DFT results

r2SCAN meta-GGA run on tetragonal Ag₃Pt₄W in I4/mmm, no. 139 finished: enthalpy of formation = -0.02 eV atom⁻¹
HSE12s run on tetragonal ZrAg₂MgSe₄ in I-4, no. 82 finished: B_0 = 46 GPa